DFT results

According to r2SCAN+rVV10, K4BeSb2 [R-3m] has a net magnetic moment μ of 0.0 μB per atom.